Calculated properties

Calculations on HfSiY2 in #12 with DFT-r2SCAN yield a net spin moment of 0.0 μ_B/atom.

With DFT-r2SCAN, we obtain for O6Ru2Ti in #113 a D_calc of 6.09 g/cm3, a decomposition energy (negative if stable) of 14 meV per atom, an energy of cohesion of 5.70 eV per atom and a N(EF) of 0.27 per eV per atom.

With DFT-r2SCAN, we obtain for CrO6SrTi in #2 a volume per atom of 13 Å³ per atom.

With r2SCAN+rVV10, we obtain for Pt2Se4Zr in #88 a net spin moment of 0.0 μ_B/atom.

Calculations on TlFeI3 in Pnma with r2SCAN+U+rVV10 yield a D_calc of 6.31 g/cm3 and a decomposition energy (negative if stable) of -8 meV per atom.

With DFT-r2SCAN, we obtain for InN5W2 in #63 a theoretical VBM–CBM gap of 0.7 eV.

Calculations on S2Sn in #137 with r2SCAN+rVV10 yield a volume per atom of 26 Å³ per atom.

Calculations on GaMo3O6 in #148 (no spin) with DFT-r2SCAN yield a ΔEf of -1.9 eV per atom.

With DFT-r2SCAN, we obtain for GaN4TaZr in #62 (no spin) a theoretical VBM–CBM gap of 2.0 eV.

Calculations on Ni2S4Ti in #12 with DFT-r2SCAN yield a ΔEf of -0.9 eV per atom.

Calculations on La2O5Sr2 in #63 with DFT-r2SCAN yield a ΔEf of -3.3 eV per atom.

Calculations on Cu5Ga3In2S10 in #82 with DFT-r2SCAN yield a G-modulus of 34 GPa and a modulus of elasticity of 88 GPa.